[r²SCAN+rVV10] a free-standing (100) film of 8 cation layers cut from monoclinic (P21/c) Hf0.5Zr0.5O2, Hf and Zr in alternate planes, bare (remark: not checked against measurements): mean interplanar spacing of cation planes 1 and 2 over both film surfaces, indexed from each surface inwards = 2.204 angstrom, mean interplanar spacing of cation planes 2 and 3 over both film surfaces, indexed from each surface inwards = 2.798 angstrom, mean interplanar spacing of cation planes 3 and 4 over both film surfaces, indexed from each surface inwards = 2.248 angstrom, mean interplanar spacing of cation planes 4 and 5 over both film surfaces, indexed from each surface inwards = 2.794 angstrom